DFT results

N dangling bond + H, backed by two Si, near the interface of Si3N4 on polar GaN faces, 3.4 Å into amorphous Si3N4 from interface 2 (N face, (000-1), of GaN) | hybrid DFT (HSE06) (remark: one site in one model; the defect moves or rebonds away from this site; its rebonding leaves an atom further out short of a bond; a lower structure may be missing; a form with H as a separate proton is probably lower; not checked against measurements) | binding energy (positive if bound) relative to a free H atom (Fermi level at the VBM of GaN) 3.25 eV
reaction 3 Ni(s) + Al(CH3)3(g) → Ni3Al(s) + 3/4 C(s) + 9/4 CH4(g) | r2SCAN+rVV10//rev-vdW-DF2 (remark: this method missed its lab check, putting depositions too far uphill) | electronic reaction energy -2.99 eV | reaction free energy with each gas at 1 bar (200 °C) -3.32 eV | reaction free energy with each gas at 1 bar (300 °C) -3.39 eV | reaction free energy with each gas at 1 bar (400 °C) -3.46 eV
Co adatom on pseudomorphic 2 ML Ta/Mo(110) | DFT-PBEsol (remark: the same calculation in r2SCAN+rVV10 missed its lab check on metal adatoms; functionals disagree on its spin; the added element's arrangement is assumed) | adsorption energy from the free atom (negative if bound) -5.438 eV
MoN (molybdenum nitride) in Pnma, vacancy-mediated migration of Nb, Mo-site substitution plus Mo vacancy, b < c < a cell convention | optB86b-vdW on r2SCAN geometries (remark: the same calculation in r2SCAN missed its lab check; the perfect host can distort, which makes this less sure) | activation energy of diffusion at a fixed vacancy concentration 2.95 eV
tetragonal (P42/nmc) ZrO2, clamped to the polar phase's (101) plane at +1% biaxial strain, in its own lowest orientation | DFT-PBEsol (remark: the same calculation in r2SCAN+rVV10 missed its lab check) | energy relative to the polar Pca21 film 24.0 meV per formula unit
7.5 F/nm² adsorbed on the initially bare 4H-SiC (11-20) surface, removal of one surface atom as SiF4(g), 1.07 nm² surface cell | RPBE//r2SCAN+rVV10 (remark: not checked against measurements; an upper bound) | removal energy (at the easiest site found, with any ligands taken from the surface) 1.77 eV
β-Ga2O3 in C2/m, Ti on Ga's site next to interstitial O, charge 0, spin 1/2, on the Ga site with 6 O at a mean 2.00 Å, about C1 symmetry, nucleus: Ga with 5 O at 1.85 to 2.01 Å, 2.01 Å from the atom with the most spin | hybrid DFT (HSE06) (remark: this charge is never the stable one) | quadrupole coupling eQVzz/h of ⁶⁹Ga 21.5 MHz | field-gradient asymmetry η 0.16 | net spin on the atom (in its Voronoi cell) -0.010 electrons | net s spin on the atom (in its PAW sphere) -0.006 electrons | net p spin on the atom (in its PAW sphere) -0.008 electrons | net d spin on the atom (in its PAW sphere) 0.001 electrons
additional Ar atom in a-Ti35Al15N50, in one cell, at the highest saddle of the easiest endless path, with nearby atoms Ti 2.20, Al 2.32, Ti 2.33, N 2.41 Å away | DFT (r2SCAN) (remark: a learned potential made the glass; no mode is imaginary here, as the unstable one also moves the host) | vibrational frequency of Ar in the fixed host (lowest of three modes) 131 cm⁻¹ | vibrational frequency of Ar in the fixed host (middle of three modes) 301 cm⁻¹ | vibrational frequency of Ar in the fixed host (highest of three modes) 425 cm⁻¹
MoF5 adsorbed on Si-terminated Mo3Si(110) precovered with 14.8 F per nm², 1.35 nm² cell | rev-vdW-DF2 (remark: the surface itself rearranges; an adsorbed state may be short-lived; the layer has a lower arrangement that the search missed; may include a further rebuilding of the surface) | net Bader charge on the adsorbate -0.25 e | work function change on adsorption -0.02 eV | highest harmonic wavenumber of the adsorbate 694 cm-1
Q³ α-cristobalite SiO2(101) surface (4.9 SiOH nm⁻²), band of the twist of CH2 bonded to C and N (mixed with the rock of CH3 bonded to C; wag of CH2 bonded to C and N; 6 modes per cell) at the reacting site after the step O-H* + Hf(NEt2)4 → O-Hf(NEt2)3* + HNEt2, cell area 1.6 nm² | rev-vdW-DF2 (remark: such values missed their lab check in r2SCAN+rVV10; the product may have lower forms) | harmonic wavenumber (intensity-weighted mean) 1280 cm-1
otherwise H-terminated Si(110), band of the bend of SiH bonded to three Si (4 modes per cell) at the reacting site after the step AsH3(g) → AsH2* + H* (at two bonded surface atoms (bare Ge and bare Ge)), cell area 1.3 nm² | DFT-PBEsol (remark: not checked against measurements; the product may have lower forms; rough, from few k-points) | infrared intensity (per cell, summed over both in-plane directions) 1200 km/mol
Pca2₁ ZrO2 with 3.12% Al on cation sites and 1.56% H on anion sites, fully relaxed, one Zr31AlO63H SQS, uniform switching through the tetragonal P4_2/nmc structure | DFT (LDA) (remark: not checked against measurements) | switching barrier 37.0 meV per formula unit | energy of the reversed state relative to the start, with the dopants left in place 14.6 meV per formula unit | spontaneous polarization (half the charge switched along c) 54.3 μC/cm²